{"compound": "MgCdZn2Te4", "space_group": "R3m", "method": "BEEF-vdW", "remark": "doubtful: it includes the strain energy of another functional's geometry", "enthalpy of formation [eV/atom]": -0.55}
{"compound": "Mg₈La", "space_group": "#139", "method": "LDA", "remark": "doubtful: it includes the strain energy of another functional's geometry", "enthalpy of formation [eV/atom]": -0.02}
{"compound": "zircon-type ScVO4", "space_group": "I41/amd", "method": "HSE06", "enthalpy of formation [eV/atom]": -3.05}
{"compound": "CoCu₃Al₄", "space_group": "#123", "method": "r2SCAN+rVV10", "enthalpy of formation [eV/atom]": -0.30}